Computed values

At the HSE06 level, In incorporated on the Si sublattice (6-fold site) in monoclinic HfGe2Si3N8 (C2/m) (1-in-6 replacement) shows a calculated gap between filled and empty levels of 0.000 eV.
At the PBEsol level, hexagonal Zr2BTe (P6_3/mmc) shows a density of states within about 0.2 eV of the Fermi level of 0.526 states/eV per atom, a shear modulus (Hill average) of 84.06 GPa, a Young's modulus (Hill average) of 206.8 GPa, an elastic constant C11 of 206.6 GPa, an elastic constant C12 of 76.28 GPa and an elastic constant C13 of 86.35 GPa.
At the r2SCAN level, the (11-20) surface of EuAl2Ge2 (P-3m1) (6.3 Å film) shows a surface energy of 0.97 J/m2.
At the DD-RSH-CAM level, K3MgZn2As3O12 (C2) shows a calculated band gap of 8.25 eV.